First-principles data

Formula	Symmetry	Theory	Remark	Alloy formation enthalpy from the Cmmm parent compounds PbSn3Te4 and PbSn3Se4 [meV per atom]
PbSn3Te2Se2	Cmmm	DFT (LDA)	doubtful: the cell and its end members may not have kept one structure	42.60